Computed values

According to r²SCAN+rVV10, ZrCp(NMe2)3 adsorbed on fluorinated bixbyite In2O3(111), with 3.4 bridging F per nm² (molecular adsorption, coverage 0.56 nm⁻²) (remark: not checked against measurements; a bond of the surface opens) has an adsorption energy (negative if bound) of -2.76 eV.
At the r2SCAN level, a Ga atom (bonded to 4 O; to 5 O without the defect; 2.24 Å from the defect) at an O vacancy (charge +2; the missing O was bonded to 2 Ga and 2 Zn; nearest metals Zn at 2.1 Å, Ga at 2.2 Å, Ga at 2.5 Å, Zn at 2.6 Å and Zn at 3.1 Å) in a-Ga-Zn-O (cation ratio Ga:Zn = 1:2) (remark: not checked against measurements; a learned potential made the glass; includes a lasting rearrangement of the glass; without the cell's charged background, about 0.2 eV higher per unit of positive charge; with the core hole its sign may differ) shows an initial-state Ga 1s binding-energy shift (relative to its element's mean in the defect-free film) of 0.66 eV and an initial-state Ga 1s binding-energy shift (relative to the same atom without the defect) of 0.22 eV.
At the PBEsol on r²SCAN+rVV10 geometries level, the W/o-Hf0.5Zr0.5O2/W stack in short circuit ((001)-oriented Pca2_1 film, (110)-oriented metal) (8 cation planes thick, ordered alloy, bcc W strained to fit the film, abrupt single-domain model, polarization counted from cubic fluorite, with 1/6 O added for each outermost cation at its top interface, at the bottom electrode) (remark: the same calculation in r2SCAN+rVV10 missed its lab check; includes any change in the interface's bonding) shows a change in the electron barrier on polarization switching (pointing away from the electrode minus toward it) of -0.42 eV.
According to PBEsol, the band of the antisymmetric C-H stretch of CH3 bonded to C (the 3rd highest in wavenumber of 3 such; one mode per cell) at the reacting site after the step ZnEt2 → ZnEt* + Et* on clean Rh(111) (slab model with a cell area of 1.0 nm²) (remark: the product may have lower forms) has a mean length of the stretching bonds of 1.122 Å.
At the r2SCAN level, an O atom (bonded to 2 In and 2 Zn; 3.74 Å from the defect) at an O vacancy holding one H (charge +1; as H on metal; the missing O was bonded to 3 In; nearest metals In at 1.9 Å, In at 2.1 Å, In at 2.3 Å, In at 3.1 Å and Ga at 3.3 Å) in amorphous In-Ga-Zn oxide (In:Ga:Zn = 2:1:1) (remark: not checked against measurements; a learned potential made the glass; without the cell's charged background, about 0.2 eV higher per unit of positive charge; with the core hole its sign may differ) shows an initial-state O 1s binding-energy shift (relative to its element's mean in the defect-free film) of 0.53 eV and an initial-state O 1s binding-energy shift (relative to the same atom without the defect) of -0.02 eV.
According to r²SCAN+rVV10, the reaction O-SiH2(NMe2)* + H2O → O-SiH2(OH)* + HNMe2 (co-reactant's ligand exchange; following O-H* + SiH2(NMe2)2 → O-SiH2(NMe2)* + HNMe2; the grafted Si is bonded to one O of the surface) on α-cristobalite SiO2(101) with a single-silanol density of 4.9 nm⁻² (computational cell spanning 1.63 nm^2) (remark: charges from the smooth valence density) has a Bader charge of the reacting Si atom at the transition state of 2.90 e and a Bader charge of the reacting N atom at the transition state of -1.41 e.
At the r²SCAN+rVV10 level, the etch step (*Si)SiF3 + F2(g) → *SiF + SiF4(g) (F2 breaking the last Si-Si back bond; once the site has reacted with 2 F2) on Si(110) with a single fluorine atom chemisorbed on each first-layer silicon atom (lateral cell size: 1.25 nm²) (remark: may include the relief of strain in an etched pit) shows a zero-point correction to the reaction energy (from the separated reactants to the separated products) of 0.05 eV.
At the LAK on r²SCAN geometries level, an O atom (bonded to 3 Ga; 2.89 Å from the defect) at an O vacancy holding one H (charge -1; as H on metal; the missing O was bonded to 2 In and 1 Ga; nearest metals In at 1.9 Å, In at 2.1 Å, Ga at 2.4 Å, Ga at 3.3 Å and Ga at 3.4 Å) in amorphous mixed oxide of indium, gallium and zinc in the atomic proportions 3:2:1 (remark: such values missed their lab check; a learned potential made the glass; it may ionize in a larger cell; metals trap two of the electrons, and in HSE06 such forms are almost never as stable as charge +1) shows a quadrupole coupling C_Q of ¹⁷O of 4.84 MHz.
According to HSE06 ΔSCF on r²SCAN+rVV10 geometries, an N atom (bonded to H, C and Si, and to Si of the surface; donating an H bond to N; N-C 1.51 Å, N-Si 2.17 Å, N-surface Si 1.74 Å) of intact adsorbed SiH2(NHtBu)2 on pristine β-Si3N4(0001) (at a coverage of 0.67/nm²) (remark: its lab check passed, but had no case like this; the surface is metastable, as it has a lower form; partly dissociated, with a bond stretched by over 18%; at best metastable, as a reacted form is lower) has a core-level N 1s binding energy (from the vacuum level of the adsorbate-free surface, calibrated to one measured line) of 403.90 eV and a core-level N 1s binding-energy shift (relative to the substrate's own line) of 1.24 eV.
At the HSE06 on r²SCAN geometries level, an O atom (bonded to 2 Ga and 2 Zn; 3.90 Å from the defect) at interstitial H (charge -1; as H on metal; nearest metals In at 1.8 Å, Zn at 1.9 Å, Ga at 2.3 Å, In at 2.6 Å and In at 3.5 Å) in amorphous mixed oxide of indium, gallium and zinc in the atomic proportions 2:3:1 (remark: such values missed their lab check; a learned potential made the glass; usually not the lowest form at this charge; includes a lasting rearrangement of the glass) shows a quadrupole coupling C_Q of ¹⁷O of 3.45 MHz.
According to a mean-field microkinetic model on rev-vdW-DF2 (worse than guessing on published processes), thermal ALD of Mo on Mo(110) from MoCp2Cl2, then Zn(C2H5)2 (doses: 10 Pa for 2 s then 100 Pa for 10 s, with 5 s purges) (remark: this model missed its lab check; the precursor already loosens a ligand as it lands; the model has no sink for the precursor's carbon, so any that stays limits growth; no growth of Mo, with solid C favoured; that may be false, as this functional puts deposition too far uphill; the outcome rests on a by-product's vapour pressure, which is very unsure) has a net Mo growth per cycle (100 °C) of 0.00 atoms/nm².
At the r2SCAN level, a Ga atom (neighbours O at 1.86, 1.93, 1.94, 2.04 and 2.26 Å; H at 1.85 Å; nearest metal Zn at 2.84 Å; 1.85 Å from the defect) at an O vacancy holding one H (charge 0; as H on metal; the missing O was bonded to 2 Ga; nearest metals Ga at 1.7 Å, Ga at 2.1 Å, Ga at 2.7 Å, Zn at 2.8 Å and Zn at 3.1 Å) in amorphous mixed oxide of indium, gallium and zinc in the atomic proportions 1:4:1 (remark: a learned potential made the glass; it may ionize in a larger cell; this form is never the stable one in HSE06) shows a net s spin on the atom (in its PAW sphere) of 0.016 electrons, a net p spin on the atom (in its PAW sphere) of 0.021 electrons and a net d spin on the atom (in its PAW sphere) of 0.009 electrons.
According to DD-RSH-CAM, substitutional Cd on the Ge site in triclinic Ge4Se3S (P-1) (ordered alloy, Wyckoff 2i, site coordination 1 S + 2 Se, d_avg = 2.53 Å) (remark: a charge may not be stable; a further charge may be stable) has a highest stable charge of 0.00 e and a lowest stable charge of -2 e.
At the rev-vdW-DF2 with HSE06 band edges level, P on Sb's site in Al4Sb3As (P-43m) (an ordered alloy, with the pure elements as reservoirs) (remark: not checked against measurements) shows a formation energy with Fermi level in mid gap of -0.86 eV and a most stable charge with Fermi level in mid gap of 0.00 e.
According to HSE06, a-In-Sn-Zn-O (In:Sn:Zn = 4:1:1) containing an H_i defect (site mean) (remark: a learned potential made the glass; not checked against measurements; the RPA puts such levels lower in energy) has a transition level below conduction band (+1/-1, counting only the hydride at -1) of -1.37 eV.
According to HSE06, N on O's site in hexagonal La2O3 (P-3m1) (net spin 0 μB at charge +1 and 1 μB at charge 0, in a metastable form at charge +1) (remark: one charge is never the lowest (negative U); a lower electronic state was found; the host also self-traps holes; such energies were too low in their lab check) has a vertical photoionization energy (hole release from charge +1) of 0.87 eV.
At the PBE0-D3(BJ)/SMD//B3LYP-D4 level, the Si-H bond of SiH2(SiH3)-H, a cluster model of Si, cleaved in water by F⁻ with NH4⁺ (3 extra explicit H2O, [preassociated etchant] = 1 M, associative mechanism) (remark: this method missed its lab check) shows a Gibbs energy of the reactant complex relative to the separated reactants (25 °C) of 28.2 kJ/mol, a Gibbs energy of the first transition state relative to the separated reactants (Si-F forms, 25 °C) of 64.9 kJ/mol, a Gibbs energy of the intermediate relative to the separated reactants (adduct, 25 °C) of 62.8 kJ/mol, a Gibbs energy of the second transition state relative to the separated reactants (Si-H breaks and H transfer, 25 °C) of 85.9 kJ/mol and a Gibbs energy of the product complex relative to the separated reactants (25 °C) of -5.9 kJ/mol.
At the RPBE//rev-vdW-DF2 level, the reaction CH3CHCH* → CH2CHCH* + H* on Al-terminated Ni2Al3(10-11) shows an activation barrier from the adsorbed reactant of 1.17 eV.
According to rev-vdW-DF2, an ordered monolayer of the phosphonic acid C6H6F9O3P (R-PO(OH)2 → RPO3H* + H*, R = 1H,1H,2H,2H-perfluorohexyl, H* on a surface anion) on uncoated rutile-phase TiO2(110) (coverage 2.09 molecules nm⁻², 2 per surface cell) (remark: not checked against measurements; sensitive to the slab's thickness) has a reaction energy per molecule (from the uncoated surface and the gas, negative if favourable) of -3.07 eV and a reaction energy per area (from the uncoated surface and the gas, negative if favourable) of -6.4 eV/nm².
At the r2SCAN level, one impact of a neutral 15 eV Ar atom on chlorinated monoclinic HfO2(-111) with 2.3 terminal and 6.9 bridging Cl per nm² (0° incidence, aimed 0.1 Å from the midpoint of the widest opening between the uppermost atoms, line of flight 0.14 Å from an O atom lying 0.6 Å beneath the top and 1.89 Å from a Hf atom lying 0.1 Å beneath the top, T_slab = 0 K, at the force maximum on the projectile) (remark: not checked against measurements; one trajectory, not a mean) shows a potential energy (relative to the slab at rest and the projectile far away) of 8.71 eV.
At the r2SCAN level, GaAs (F-43m) with Sn on 3.12% of the As sites (6.9×10²⁰ cm⁻³) (periodic array of neutral dopants, at the undoped r2SCAN lattice, no spin-orbit coupling) (remark: not checked against measurements) shows a Fermi level below the valence band edge of 0.191 eV and a Fermi level below the conduction band edge of 0.966 eV.
According to r²SCAN with HSE06 band edges + a polaron self-interaction correction, substitutional Ca on the Al site in tetragonal InAlP2 (P-4m2) (remark: may be too deep; this method missed its lab check) has a transition level above valence band (0/-1) of 0.30 eV and a transition level below conduction band (0/-1) of 1.97 eV.
According to rev-vdW-DF2, solid Ag2(C10H19N2)2 (C10H19N2 has SMILES CC(C)(C)N=C1CCC(C)(C)[N-]1) (molecular solid, P21/c, 2 f.u. per primitive cell) has a lowest optical phonon wavenumber at Γ of 25 cm-1.
At the transition-state theory on ωB97M-V//r²SCAN+rVV10 level, the ligand transfer F* + HCl → Cl* + HF, which hands Cl to the added Zn atom (originally bonded to 5 F) on ZnF2(110) with an extra ZnF2 formula unit (in-plane supercell area: 1.65 nm2) (remark: r2SCAN+rVV10 missed its lab check on barriers; the products lie above the transition state) shows a log10 of the rate constant of crossing the barrier in s⁻¹ (from the adsorbed state, 150 °C) of 11.5, a log10 of the rate constant of crossing the barrier in s⁻¹ (from the adsorbed state, 250 °C) of 11.6 and a log10 of the rate constant of crossing the barrier in s⁻¹ (from the adsorbed state, 350 °C) of 11.7.